First-principles data

With rev-vdW-DF2, we obtain for Y5Co4Cu (P4/mmm) (remark: doubtful: it includes the strain energy of another functional's geometry) an E_f of -0.18 eV/atom.
With r2SCAN+D3(BJ)-ATM, we obtain for trigonal NaKTeCl₆ (P312) an E_f of -1.43 eV/atom.
Calculations on Ti2WCu (P4/mmm) with r2SCAN-L yield an E_f of -0.05 eV/atom.
With rev-vdW-DF2, we obtain for tetragonal AlInMgTe₄ (I4̄) an E_f of -0.54 eV/atom.
With vdW-DF3-opt1, we obtain for tetragonal GaInCa₂N₂ (P4mm) an E_f of -0.82 eV/atom.
Calculations on tetragonal InZn₂MgCa (I4̄m2) with HSE yield an E_f of -0.25 eV/atom.
Calculations on orthorhombic Mg₃SnSeTe₃ (Pmm2) with GGA-PBEsol yield an E_f of -0.65 eV/atom.
With r2SCAN+SOC, we obtain for tetragonal Ta₂Ge₃ (I4/mmm) an E_f of -0.04 eV/atom.